Computed values

- Pb10Mg2Te3Se6S3 in I4/mmm: GGA-PBEsol (remark: doubtful: the cell and its end members may not have kept one structure) energy of mixing ΔE_mix (reference states: Pb₅MgSe₃S₃ and Pb₅MgTe₃Se₃, both in space group P4/mmm) 9.595 meV atom⁻¹
- Pb10Mg2Te5Se6S in I4mm: N12 (remark: doubtful: it includes the strain energy of another functional's geometry) energy of mixing ΔE_mix (reference states: Pb₅MgSe₃S₃ and Pb₅MgTe₃Se₃, both in space group P4/mmm) 3.472 meV atom⁻¹
- Pb₅MgTeSe₃S₂ in I4mm, no. 107: r²SCAN (remark: doubtful: the cell and its end members may not have kept one structure) energy of mixing ΔE_mix (reference states: Pb₅MgSe₃S₃ and Pb₅MgTe₃Se₃, both in space group P4/mmm) 10.55 meV atom⁻¹